Formula  Space group  System  expt.  Functional  Remark  Result
monoclinic KLaGeS₄  P2₁, No. 4  neutral Ge-on-S antisite (site 3 of 4), 28-atom host supercell  -  r2SCAN  -  mean outward displacement of first-shell atoms from the defect site -0.279 Å; max. displacement of host atoms 0.482 Å
tetragonal LiAgSO₄  I-4, No. 82  (100)-oriented surface, t_film = 10.1 Å  -  WC  doubtful: it includes the strain energy of another functional's geometry  E_surf 0.39 J/m²
MgIn2ZnSn2  Ibam  -  -  HSE06  -  DOS within ~0.4 eV of E_F 0.323 states/eV per atom
orthorhombic Ta₂O₅  Cmmm, No. 65  Pd replacing Ta, 8.33% Pd substitution  undoped Ta2O5 (phase not stated): band gap 3.9 eV  HSE06  doubtful  theoretical widest gap in the density of states around E_F 1.483 eV